With rev-vdW-DF2, we obtain for Al(C<sub>2</sub>H<sub>5</sub>)<sub>3</sub>I* dissociating to Al(C<sub>2</sub>H<sub>5</sub>)<sub>2</sub>I* + C<sub>2</sub>H<sub>5</sub>* on Al/Cu-terminated θ-CuAl<sub>2</sub> (101) (remark: the surface itself rearranges; the barrier may be too low, as DFT didn't follow the whole path) a length of the breaking Al-C bond in the transition state of 2.54 Å, a magnitude of the imaginary frequency at the transition state in the rigid-slab approximation of 76 cm^-1, a net atomic Bader charges summed over the adsorbate in the transition state of -0.73 e and a ΔZPE‡ (forward) of 0.01 eV.
With rev-vdW-DF2, we obtain for the reaction Al(C2H5)(acac)* → Al(acac)* + C2H5* on Al/Ru-terminated RuAl(110) (acac: acetylacetonate) a length of the breaking Al-C bond in the transition state of 2.46 Å, a magnitude of the imaginary frequency at the transition state in the rigid-slab approximation of 136 cm^-1, a net atomic Bader charges summed over the adsorbate in the transition state of 0.78 e and a ΔZPE‡ (forward) of 0.06 eV.